Simulation summary

KCl (100) [Fm$\bar{3}$m] contacted by BaPd (010) [Cmcm]; r2SCAN+rVV10 with HSE06 band edges (remark: this method failed a lab check: a barrier's change between two metals on one substrate); n-type barrier height: 0.858 eV; p-type barrier height: 5.74 eV